DFT results

[DFT (PBEsol)] cubic ErZrCo2 in Fm-3m, cubic, biaxially strained by +1.5% in the (110) plane: calculated band gap = 0.00 eV
[r2SCAN meta-GGA] MnFeCo4Ga2 in R3m, +2.4% biaxial strain in the (11-20) plane: density of states within about 0.4 eV of the Fermi level = 0.675 states/eV per atom, spin polarisation near the Fermi level = -27.20 %, largest spin moment on one atom = 3.289 μB, energy relative to the unstrained cell = 14.98 meV/atom, mean in-plane stress, positive in tension = 8.152 GPa
[SevenNet-0 (machine-learned potential)] In2GaAlO6 in Cm, +0.5% biaxial strain in the (010) plane: volume = 12.4 Å³/atom
[PET-MAD-S 1.6+D3(BJ) (machine-learned potential)] C6H2F4O2 in P21/c, +1% biaxial strain in the (010) plane: energy relative to the unstrained cell = 0.264 meV/atom, mean in-plane stress, positive in tension = 0.343 GPa